First-principles data

Q: What does r²SCAN give for SrZr4Tc3Bi (space group P4/nmm)?
A: The E_surf for the lowest-energy termination of the most easily formed face is 0.36 J/m² and the electron work function for the energetically most favorable surface orientation and termination is 2.22 eV.

Q: What does RPBE give for Y2MgNi2 (space group P4/mbm) (remark: relaxed again to a volume 8% larger than its try's)?
A: The N adsorption energy (RPBE) is -1.11 eV.

Q: What does r²SCAN give for chromium germanium carbide (space group R-3m)?
A: The max. atomic moment is 2.02 Bohr magnetons, the μ_0M_s is 0.00 T, the abs((N_↑ − N_↓)/(N_↑ + N_↓)) at EF is 0.00 % and the energy by which FM order is favored over the best competing order is -30 meV per magnetic atom.

Task: estimate the r²SCAN result for bismuth magnesium oxide (Bi2MgO4) (space group C2/m).
Answer: net spin moment 0.00 μB/atom